trigonal InPbPSe (P3m1)
functional: rev-vdW-DF2
magnetic moment: 0.00 μ_B/atom

tetragonal Ni₂PdGe (I4/mcm)
functional: DFT (r2SCAN)
cell volume per atom: 12.5 Å³ per atom

tetragonal Ba₂NbO₂F₃ (I-4m2)
functional: r²SCAN+rVV10
density: 6.01 g/cm³
energy relative to competing phases: 292 meV per atom
cohesive energy: 5.82 eV/atom
N(EF): 0.10 per eV per atom

monoclinic Sr₂P₂Se₆ (P2₁/c)
functional: r²SCAN+rVV10
formation energy from the elements: -1.14 eV/atom

anti-K2NiF4-type K₄OBr₂
functional: optB86b-vdW
formation energy from the elements: -1.56 eV/atom

tetragonal LiBeBr₃ (P4₂/mnm)
functional: r²SCAN+rVV10
cell volume per atom: 25.8 Å³ per atom

ScOCl (R-3m)
functional: vdW-DF3-opt2
cell volume per atom: 16.2 Å³ per atom

monoclinic NbCl₄ (niobium tetrachloride) (C2/m)
functional: strained cells' stresses (r²SCAN+rVV10)
longitudinal elastic constant cl (input to AMSET): 34 GPa